Simulation summary

Task: estimate the PBE0 result for HgSiF6 (mercuric silicofluoride) in No. 148.
Answer: elastic tensor component C33 51.84 GPa, elastic tensor component C44 22.63 GPa, Hill-averaged Poisson ratio 0.214, v_L (polycrystal) 2.711 km/s, shear sound speed (polycrystalline) 1.636 km/s and Debye temperature from elastic constants 226.0 K

Task: estimate the PBE0 result for Al2B2AsP3 in No. 6 (remark: doubtful: it includes the strain energy of another functional's geometry).
Answer: energy relative to the composition-weighted average of AlBP2 and AlBAs2 in their Pmn21 forms -15.88 meV per atom